(NH2 + H)/Si(100)-(2×1) (one pair per dimer, all NH2 on one side of the row), Si atom (bonded to 4 F, and to N of the surface) of intact adsorbed SiF4, adsorbed at a surface density of 0.85 × 10¹⁴ per cm² by r2SCAN ΔSCF on r2SCAN+rVV10 geometries (remark: not checked against measurements) → Si 2p3/2 BE shift from Si with 4 bonded F neighbors in SiF4 vapor -3.61 eV, initial-state Si 2p3/2 chemical shift referenced to Si bonded to 4 F atoms in the free SiF4 molecule -1.39 eV, screening contribution to the Si 2p3/2 binding energy shift with respect to Si bound to 4 F atoms in gaseous SiF4 -2.22 eV
inward transport of atomic oxygen at the ZrSi2 (021) facet terminated by silicon, b > a > c, O adlayer at 9.8 atoms nm⁻², 6 per cell, its weakest-bound atom from the most stable surface site to the most stable site no deeper than 2.58 Å, other adatoms left on the surface by BEEF-vdW on rescaled rev-vdW-DF2 geometries (remark: not checked against measurements; magnetic, but relaxed without spin) → effective barrier for the overall process, ZPE not included 0.84 eV
acetylacetone (enol) adsorbed on hydroxylated α-Al2O3(1-102), with 4.1 terminal OH and 4.1 bridging OH per nm², coverage 0.82 per nm², reacted: split into C5H7O2 (on Al) and H (on O), 1 O-H bond opened by r2SCAN+rVV10 (remark: not checked against measurements; other products may be lower) → E_ads for reactive adsorption from the gas phase (negative if exothermic) -1.91 eV
amorphous In-Ga-Zn oxide (In:Ga:Zn = 1:3:2), O atom (bonded to 3 Ga; 3.05 Å from the defect) at an O vacancy with one H 2.2 Å away (charge -1; as H on metal; the missing O was bonded to 3 Ga; the metals nearest to the vacant site are Ga at 1.6 Å, Ga at 1.6 Å, Ga at 2.5 Å, Ga at 3.2 Å and Ga at 3.3 Å) by HSE06 on r2SCAN geometries (remark: such values missed their lab check; a learned potential made the glass; metals trap two of the electrons, and in HSE06 such forms are almost never as stable as charge +1) → ¹⁷O quadrupole coupling C_Q (eQV_zz/h) 5.71 MHz
gas-phase dissociation ScCl2(NEt2) → ScCl(NEt2) + Cl by ωB97M-V//ωB97X-D3(BJ) (remark: not checked against measurements) → bond strength (BDE, 0 K) 5.30 eV
non-crystalline La2Si2O7, reaction Si-O + HCl → Si-Cl + H-O of one molecule with one Si-O bond, for cleavage of one typical Si–O bond of length 1.69 Å, Si center bound to 4 O, departing O bound to 2 Si and 1 La, angles at O of 90° and 135° to the bond by PBE0-D3(BJ) on r2SCAN+rVV10 geometries (remark: barely checked against measurements; a learned potential made the glass; other bonds change too; probably about 0.2 eV too low, to judge by coupled cluster on molecules; the search is unsure in glasses with a metal; the highest of 3 saddles; leaves out any barrier to the bond's final parting; includes a lasting rearrangement of the glass) → TS energy (relative to the isolated molecule and bare glass) 3.38 eV
baddeleyite (O2Zr), native O interstitial paired with a substitutional Ti impurity at the Zr site (O_i–Ti_Zr), spin-1/2 center with charge +1 and roughly C1 symmetry by HSE → net spin magnetization summed over all O sites 1.03 electrons, net spin magnetization summed over all Ti sites -0.01 electrons, net spin magnetization summed over all Zr sites -0.03 electrons
InF3 surface with (01-12) orientation, ligand transfer F* + GaCl3 → Cl* + GaFCl2, which hands Cl to a top In atom (originally bonded to 6 F), 1.17 nm^2 surface supercell by transition-state theory on ωB97M-V//r2SCAN+rVV10 (remark: r2SCAN+rVV10 missed its lab check on barriers; a higher saddle may lie on the way; the products lie above the transition state) → lg(k/s⁻¹) at 150 °C, reactant already adsorbed 2.8, lg(k/s⁻¹) at 250 °C, reactant already adsorbed 4.5, lg(k/s⁻¹) at 350 °C, reactant already adsorbed 5.7
α-Ga2O3 (R-3c) doped with Ta on 3.12% of the Ga sites (1.3×10²¹ cm⁻³), neutral dopants repeated periodically, r2SCAN lattice constants of the undoped host, site symmetry 1, SOC neglected by r²SCAN (remark: not checked against measurements; another form is close in energy, and other methods may prefer it) → EF relative to the CB edge (undoped host, rigid bands, equal number of added electrons) 1.280 eV, N(EF) of the undoped host with rigid bands filled to the same electron concentration 2e+21 per eV per cm³
interstitial H in amorphous Sn-Zn-O with an Sn/Zn atomic ratio of 1/1, sample #2 (155 atoms), Fermi level at the CBM, relative to ½H2 by r²SCAN (remark: a learned potential made the glass; not checked against measurements; includes a lasting rearrangement of the glass) → most-stable-site formation energy (charge -1, OH plus two adjacent trapped electrons) 0.11 eV
BaO3Ti (P4mm, tetragonal), tetragonal perovskite, [101] uniaxial tensile stress, remaining stresses relaxed to zero by GGA-PBEsol (remark: not checked against measurements; in r2SCAN the structure is unstable, or nearly so, even before it's strained; the functionals may not fail in the same way; earlier instabilities weren't tested; the crystal gives way abruptly) → critical engineering strain εc at peak tensile stress 11.9 %
monoclinic HfO2 (P2_1/c, monoclinic), Cu interstitial defect paired with a substitutional Sn impurity at the Hf site (Cu_i–Sn_Hf), charge +3, atom: O with 1 Cu at 1.83 Å, 2 Hf at 2.18 to 2.20 Å and 1 Sn at 2.29 Å, 1.8 Å from the defect by PBEsol ΔSCF on r2SCAN geometries (remark: such values missed their lab check; less sure, as charge may have moved towards the hole) → O 1s BE shift referenced to the same crystallographic site in the pristine host 1.32 eV, O 1s core-level shift with respect to the site-averaged pristine bulk value 1.08 eV
the reaction Al(N(CH3)2)2(iPr-amd)* → Al(N(CH3)2)2* + iPr-amd* on Al-terminated NiAl(100), iPr-amd: N,N'-diisopropylacetamidinate by optB88-vdW//rev-vdW-DF2 (remark: this method puts whole depositions too far uphill) → ΔEr (each adsorbed species calculated separately) -0.91 eV
alpha-GaN, substitutional Mg impurity at the Ga site paired with a substitutional Li impurity at the Ga site (MgGa–LiGa), spin magnetic moments of 2 and 1 μB in charge states +1 and 0, respectively by HSE (remark: the same atoms are lower as another defect) → ΔQ (+1/0) 2.16 amu^½ Å, largest single-atom relaxation between charge states +1 and 0 0.13 Å
amorphous indium gallium zinc oxide with an atomic ratio of In:Ga:Zn = 3:2:1, Ga atom (bonded to 4 O at 1.83 to 1.88 Å) (the higher in coupling of 2 such), quenched structure 3, no defects by r²SCAN (remark: such values missed their lab check; a learned potential made the glass; the sign means little, as η is near 1) → ⁷¹Ga QCC (C_Q) 18.5 MHz, electric field gradient asymmetry parameter 1
rutile SnO2 (P42/mnm), Pd on Sn's site, charge -1, spin 1/2, about C2h symmetry, nucleus: Sn with 6 O at 2.05 to 2.08 Å, 3.69 Å from the atom with the most spin, mean of 4 alike by HSE (remark: the isotropic part lacks core polarization) → Fermi contact term of the ¹¹⁹Sn hyperfine interaction -32.5 MHz, anisotropic ¹¹⁹Sn hyperfine coupling constant b (A∥ = a + 2b) -1.31 MHz
La-doped polar orthorhombic ZrO2 (Pca2₁) with La on 6.25% of cation sites and charge-compensating vacancies on 1.56% of O sites, (001) epitaxial film, biaxial strain of 0%, alloy modelled by one Zr30La2O63 SQS, spatially uniform switching via a tetragonal structure by r²SCAN (remark: the same calculation in r2SCAN+rVV10 missed its lab check; real films switch at far lower fields) → Ec (intrinsic, max. path slope, forward) 9.6 MV/cm, intrinsic Ec from the steepest slope of the path (backward) 5.5 MV/cm
SiH2F adsorbate on the Si termination of HfSi(210) (axis convention b < c < a) by rev-vdW-DF2 (remark: this method missed its lab check) → energy of formation from HF(g), SiH4(g) and H2(g) -2.12 eV
elementary step (CH3)3CNH2* → CH3C(CH2)(CH3)NH2* + H* on EtCp-covered Rh(111) (1.9 EtCp nm⁻²), cell cross-section 1.57 nm^2 by optB88-vdW//rev-vdW-DF2 (remark: the same calculation in rev-vdW-DF2 missed its lab check on clean surfaces' barriers) → transition-state energy relative to the adsorbed reactant 0.96 eV
gaseous IrCp(N2), name: (cyclopentadienyl)(dinitrogen)iridium by binary-encounter-Bethe (BEB) theory on G0W0 levels//ωB97X-D3(BJ) (remark: not checked against measurements) → maximum total electron-impact ionization cross section 23.3 Å², E(σ_max) for electron-impact ionization 72 eV
CW (P-6m2, hexagonal), randomly distributed substitutional Ta on W sites, concentration 24% on the tungsten sublattice, 11.8 per 100 sites overall by GGA-PBEsol → density of states at the Fermi level 0.37 states/(eV atom)
fcc Ni, V_Ni-mediated Ga_Ni diffusion, path: the lowest for long-range travel by GGA-PBEsol → diffusion energy barrier 1.29 eV
the reaction NbI5* + H* → NbI4* + HI* on Si-terminated NbSi2(10-12) precovered with 9.8 H per nm², 1.53 nm² cell by r2SCAN+rVV10//rev-vdW-DF2 (remark: the same calculation in rev-vdW-DF2 missed its lab check on clean surfaces' barriers; the barrier may be too high, as the path starts above the reactants' lowest state; the surface itself rearranges; the layer rearranges into a higher form than its reference, and a lower one may exist) → ΔEa,app (covered − clean), with gas-phase reference states 2.03 eV
the reaction NH3* → NH2* + H* on Ru(10-15) precovered with 0.6 cymene per nm², 1.69 nm² cell, cymene: p-cymene by rev-vdW-DF2 (remark: this method missed its lab check on clean surfaces' barriers; the barrier may be too high, as the path starts above the reactants' lowest state; the search may have missed a lower arrangement of the layer; any barrier to entering the layer is left out) → apparent activation energy relative to the gas-phase reactant -0.35 eV
reaction Sc(Me-amd)Cp2* → Sc(CH3NC(CH3)NCH2)Cp2* + H* on Sc/Si-terminated ScSi(010) (axes c < a < b), Me-amd: N,N'-dimethylacetamidinate by rev-vdW-DF2 (remark: this method puts whole depositions too far uphill; an adsorbate's ring lies on the surface, and has nearly left its metal) → ΔEr (each adsorbed species calculated separately) 0.10 eV
beta-Ga2O3 (C2/m), N on O's site next to a vacancy of O, on the O site with 3 Ga neighbours at a mean 1.91 Å and the O site with 4 Ga neighbours at a mean 2.01 Å, net spin 0 μB at charge +1 and 1 μB at charge 0, in a metastable form at charge +1 by HSE06 + one-dimensional multiphonon theory (remark: one charge is never the lowest (negative U); one vibration describes it poorly; the host also self-traps holes; such values missed their lab check badly, and real capture can be far faster) → direct NMP hole capture cross section, 300 K, charge state 0 5.9e-23 cm², direct NMP hole capture cross section, 150 K, charge state 0 3.6e-24 cm², direct NMP hole capture cross section, 450 K, charge state 0 8.1e-22 cm², Cp (300 K, direct multiphonon capture, defect charge q = 0 before capture) 3.6e-16 cm³/s, thermal activation energy of σp near 300 K, hole capture by the defect in charge state 0 0.15 eV
amorphous In-Ga oxide (In:Ga = 1:1), O atom (bonded to 2 In and 1 Ga; 2.75 Å from the defect) at an O vacancy holding one H (charge +1; as H on metal; the missing O was bonded to 2 In and 1 Ga; nearest metals Ga at 1.7 Å, In at 2.2 Å, In at 2.3 Å, In at 3.6 Å and In at 3.7 Å) by r²SCAN (remark: such values missed their lab check; a learned potential made the glass) → ¹⁷O quadrupole coupling C_Q (eQV_zz/h) 5.95 MHz, electric field gradient asymmetry parameter 0.42
a 5-atom Rh cluster on bare hexagonal La2O3(0001), unreacted with the surface by rev-vdW-DF2 (remark: the same calculation in r2SCAN+rVV10 missed its lab check) → total energy difference, heaped or upright configuration minus flat-lying configuration -0.85 eV
β-PbF2(111), reaction Pb* + 2 F* + PMe3(g) → Pb vacancy + PbF2(PMe3)(g) at a top Pb atom (originally bonded to 7 F), 1.35 nm² cell by RPBE//r2SCAN+rVV10 (remark: not checked against measurements; the vacancy's form may be peculiar to r2SCAN+rVV10) → overall reaction energy, normalized per atom removed 2.34 eV
N vacancy with 2 H atoms added near the interface between Si3N4 and the polar faces of Al0.25Ga0.75N, 1.2 Å inside a-Si3N4, from interface 1, the metal face (0001) of Al0.25Ga0.75N against Si3N4 by HISS (remark: one site in one model; a metastable level in HSE06; the defect moves or rebonds away from this site; the same calculation in HSE06 missed its lab check) → energy of the +3/+2 transition level relative to the valence-band edge of Al0.25Ga0.75N 2.50 eV
fluorine-terminated Ge(111) surface, reaction H(g) + F* → HF(g) (abstraction by a radical) at a surface Ge atom, periodic surface cell, 1.25 nm² by rev-vdW-DF2//r2SCAN+rVV10 (remark: r2SCAN+rVV10 missed its lab check on barriers) → activation energy from the adsorbed state 0.10 eV, ETS relative to separated reactants 0.08 eV, energy barrier of the reverse surface reaction, from adsorbed products 2.01 eV, ΔE‡_overall, largest rise from any state to a subsequent one, desorption step included 0.39 eV
HfO2 (polar orthorhombic, No. 29) doped with Mg and Mo on 3.12% and 3.12% of the cation sites respectively, fully relaxed, one Hf30MgMoO64 SQS, uniform switching through the tetragonal P4_2/nmc structure by HSE06 on r2SCAN+rVV10 geometries (remark: not checked against measurements) → energy barrier for polarization reversal 53.4 meV per formula unit